Formula; Space group; System; Functional; Remark; Result
wurtzite GaN; P63mc; Ca on Ga's site next to Fe on Ga's site, charge +1, spin 5/2, about Cs symmetry, nucleus: Ca with 4 N at 2.20 to 2.31 Å, part of the defect, 3.2 Å from the atom with the most spin; HSE06 hybrid DFT; "the ground state is unsure; the isotropic part lacks core polarization"; "principal ⁴³Ca hyperfine value (smallest in size) -1.54 MHz; principal ⁴³Ca hyperfine value (middle in size) -2.31 MHz; principal ⁴³Ca hyperfine value (largest in size) -5.96 MHz"
Ru(0001), with a quarter layer of O in hcp hollows (2×2); -; "F atom (bonded to Ti; one of 2 alike) of intact adsorbed TiF4, coverage 0.99 per nm²"; RPBE ΔSCF on r2SCAN+rVV10 geometries; "not checked against measurements; a bond of the surface opens"; core-level F 1s binding-energy shift (relative to F bonded to Ti in gaseous TiF4, after adding the adsorbate-free surface's work function) -4.09 eV
monoclinic ZrO₂; #14; zirconium-site indium (In_{Zr}), charge +1, spin 1, about C1 symmetry, nucleus: O with 3 Zr at 2.10 to 2.17 Å and 1 O at 2.32 Å, 5.07 Å from the atom with the most spin; PBEsol on HSE06 geometries; a lower, rearranged state exists; "isotropic ¹⁷O hyperfine coupling a -15.4 MHz; axial ¹⁷O hyperfine coupling b (A∥ = a + 2b) -22.9 MHz; quadrupole coupling eQVzz/h of ¹⁷O -4.48 MHz; net spin on the atom (in its Voronoi cell) 0.300 electrons"
Mo; Im-3m; W-H pair (W on Mo's site and interstitial H), 108-site supercell, 1.84 Å apart, sharing 2 host neighbours, H beside 3 Mo; PBEsol on rescaled r2SCAN geometries; not checked against measurements; binding energy (positive if they attract) -0.070 eV
fluorinated m-HfO₂(1̄11) slab with 18.3 F atoms per nm² of surface; -; "N atom (bonded to 2 C and Zr; one of 2 alike) of intact adsorbed ZrCp(NMe2)3, coverage 0.76 per nm²"; r2SCAN+rVV10; "the surface is metastable, as it has a lower form; partly dissociated, with a bond stretched by over 18%; a bond of the surface opens"; "bond length N-C 1.45 Å; bond length N-Zr 2.07 Å; height above the adsorbate-free surface's top heavy atom 4.3 Å"
a-GaZnO (Ga:Zn = 1:2); -; "O atom (bonded to 2 Ga and 1 Zn; 2.65 Å from the defect) at interstitial H (charge -1; as a hydroxyl; nearest metals Zn at 2.5 Å, Ga at 2.5 Å, Zn at 2.6 Å, Ga at 2.7 Å and Zn at 2.8 Å)"; LAK on r2SCAN geometries; "such values missed their lab check; a learned potential made the glass; it may ionize in a larger cell; metals trap two of the electrons, and in HSE06 such forms are almost never as stable as charge +1"; quadrupole coupling C_Q of ¹⁷O 4.63 MHz
F on S's site in free-standing monolayer MoSSe (Janus 2H); -; -; rev-vdW-DF2; -; most stable charge with Fermi level in mid gap 1 e
cubic Ir; #225; vacancy-assisted bismuth migration, on Ir's site, paired with a vacancy of Ir; RPBE on r2SCAN geometries; not checked against measurements; "migration barrier (in all three dimensions) 2.52 eV; top of the highest hop in which the guest moves (above the lowest guest-vacancy pair) 0.55 eV; solute-vacancy binding energy (positive if they attract) 0.84 eV"
rhombohedral LaAlO₃; -; aluminum-site manganese (Mn_{Al}), net spin 4 μB at charge 0 and 5 μB at charge -1; r2SCAN meta-GGA; "from an extrapolated curve; such barriers missed their lab check, and real ones can be far lower"; classical capture barrier from the configuration-coordinate curves (hole capture at charge -1) 0.81 eV
thermal ALD of Cu on Cu(111) from [Cu(Me-amd)]2, then NH3, then H2; -; doses: 10 Pa for 2 s then 100 Pa for 10 s then 100 Pa for 10 s, with 5 s purges, Me-amd: N,N'-dimethylacetamidinate; a mean-field microkinetic model on rev-vdW-DF2 (worse than guessing on published processes); "this model missed its lab check; the precursor already loosens a ligand as it lands; the model has no sink for the precursor's carbon, so any that stays limits growth; unlimited, CVD-like growth from an endless supply of gas"; "net Cu growth per cycle (200 °C) 220 atoms/nm²; net Cu growth per cycle (300 °C) 27000 atoms/nm²"
amorphous multicomponent oxide with In, Ga and Zn cations in a mole ratio of 3:2:1; -; "O atom (bonded to 2 Ga and 1 Zn; 3.32 Å from the defect) at interstitial H (charge +1; as a hydroxyl; nearest metals Zn at 2.4 Å, In at 2.5 Å, Zn at 2.5 Å, Ga at 2.6 Å and Zn at 2.7 Å)"; r2SCAN meta-GGA; "such values missed their lab check; a learned potential made the glass"; "quadrupole coupling C_Q of ¹⁷O 5.86 MHz; field-gradient asymmetry η 0.35"
cubic AlSb; #216; lattice Al atom given an initial recoil energy, bonded to 4 Sb, 144-atom cell at 0 K, kicked about 3° off [100], 53° from pointing at a bonded neighbour, on a line that passes 2.0 Å from the Sb atom 4.7 Å ahead, one trajectory after a recoil of 14.3 eV; PBEsol on r2SCAN geometries; not checked against measurements; potential energy over the perfect crystal's (at the trajectory's highest frame) 10.05 eV
ZnF₂(110) with a single ZnF₂ unit added; -; ligand transfer F* + AlCl(CH3)2 → CH3* + AlFCl(CH3), which hands CH3 to the added Zn atom (originally bonded to 5 F), 1.65 nm² cell; HSE06-D3(BJ)//r2SCAN+rVV10; not checked against measurements; adsorption energy before reaction (negative if bound) -2.32 eV
diffusion of the pair of substitutional C and a vacancy on Si sites in bulk tetragonal MoSi2; -; -; r2SCAN meta-GGA; this method missed its lab check; migration barrier 1.26 eV
SiCH₂CHCH₂ on the Ni/Si-terminated NiSi(010) surface (b < a < c setting); -; -; rev-vdW-DF2; -; "net Bader charge on the adsorbate -1.00 e; work function change on adsorption (one adsorbate per 1.16 nm²) -0.42 eV; highest harmonic wavenumber of the adsorbate 2973 cm-1"
InAlP2; No. 115; Bi dopant on an Al site, chemical potentials referenced to the elemental phases; rev-vdW-DF2 with HSE06 band edges; not checked against measurements; "formation energy with Fermi level in mid gap 2.81 eV; most stable charge with Fermi level in mid gap 0.00 e"